HSEsol gives GeRb₂Se₃ [C2/m, no. 12] a theoretical band gap of 2.45 eV.